DFT results

When an oxygen interstitial in indium gallium zinc oxide (InGaZnO$_{4}$) (P2/m) (Ga/Zn row ordering, q = +1, S = 1/2, near-Cs symmetry) is calculated with DD-PBE0 on HSE06 geometries (remark: the state is in doubt), the sum of Ga atomic spin populations is 0.00 electrons, the sum of In atomic spin populations is 0.01 electrons, the sum of O atomic spin populations is 0.99 electrons and the sum of Zn atomic spin populations is 0.00 electrons. When a vacancy on the nitrogen sublattice in α-gallium mononitride (charge state 0, total spin 1/2, point group approx. Cs) is calculated with r2SCAN on HSE06 geometries, the sum of Ga atomic spin populations is 0.63 electrons and the sum of N atomic spin populations is 0.37 electrons.